transition-state theory on ωB97M-V//r²SCAN+rVV10 gives the reaction O-H* + SiMe3(NHSiMe3) → O-SiMe3* + SiMe3(NH2) (first ligand exchange) on alpha-cristobalite SiO2 (101) surface, single silanol coverage 4.9 /nm² (lateral cell area of 1.63 nm²) (remark: r2SCAN+rVV10 missed its lab check on barriers) a log10 of the rate constant in s⁻¹ from the adsorbed state at 100 °C of 1.2, a log10 of the rate constant in s⁻¹ from the adsorbed state at 200 °C of 3.5, a log10 of the rate constant in s⁻¹ from the adsorbed state at 300 °C of 5.0 and a log10 of the rate constant in s⁻¹ from the adsorbed state at 400 °C of 6.1.
transition-state theory on RPBE//r²SCAN+rVV10 gives the reaction Cl* + H* → HCl(g) (recombinative desorption) at neighbouring atoms of two dimers in one row (Si-Cl and Si-H) on H-passivated Si(001)-2×1, except at the reaction site, with a single C atom in the closest non-bonded top-layer site of the same type (lateral cell area of 2.36 nm²) (remark: r2SCAN+rVV10 missed its lab check on barriers; a lower path may exist; the products lie above the transition state) a log10(k/s⁻¹) at 400 °C of -6.1, a log10(k/s⁻¹) at 600 °C of -1.5, a log10(k/s⁻¹) at 800 °C of 1.4 and a log10(k/s⁻¹) at 1000 °C of 3.4.
transition-state theory on r²SCAN+rVV10 predicts that the reaction Si2H6(g) → Si2H5* + H* (dissociative adsorption) at the two atoms of one dimer (bare Si and bare Si) on clean Si(001)-2×1 at an in-plane strain of +3.0% (lateral cell area of 2.51 nm²) (remark: this method missed its lab check on barriers) has a log10 of the rate constant in s⁻¹ from the adsorbed state at 800 °C of 11.4 and a log10 of the rate constant in s⁻¹ from the adsorbed state at 1000 °C of 11.5.
transition-state theory on HSE06-D3(BJ)//r²SCAN+rVV10 predicts that the reaction Zn(C2H5)2(g) → ZnC2H5* + C2H5* (dissociative adsorption; ZnC2H5 goes to the P atom and C2H5 to the In atom) at two bonded surface atoms (bare In and bare P) on clean InP(111)A-2×2 (1.80 nm² cell) (remark: r2SCAN+rVV10 missed its lab check on barriers) has a log10 of the rate constant in s⁻¹ from the adsorbed state at 400 °C of 11.4, a log10 of the rate constant in s⁻¹ from the adsorbed state at 550 °C of 11.6 and a log10 of the rate constant in s⁻¹ from the adsorbed state at 700 °C of 11.7.